First-principles data

Within DFT (PBE), NbSnTi2 (P42/mmc, no. 131) is found to have a theoretical band gap of 0.0 eV.

LuAuO2 (R-3m) was studied in HSE06 hybrid DFT, where its theoretical band gap equals 3.6 eV.

calcium hexafluorosilicate (CaSiF6) (R-3, no. 148) was studied in an optimally tuned hybrid, where its theoretical band gap equals 13.8 eV.

Within r2SCAN meta-GGA, GeHgTeZr (P4/nmm, no. 129) is found to have a theoretical band gap of 0.0 eV.